R32 Ni3S2(10-11) on Fd-3m LaRu2(111) by r2SCAN+rVV10 → ideal work of separation (W_sep) 2.43 J m⁻², minimum distance across the interface d_min 2.23 Å, ΔΦ (film relative to the substrate) 2.68 eV
BaZnOS(010) covered by NdS(100) by r2SCAN+rVV10 with HSE06 band edges (remark: this method failed a lab check: a barrier's change between two metals on one substrate; 4f levels left out) → barrier height ΦBn 0.0932 eV, barrier height ΦBp 3.28 eV